Simulation summary

NbS (space group P63mc) | PBE | magnetic moment per atom 0.0 Bohr magnetons per atom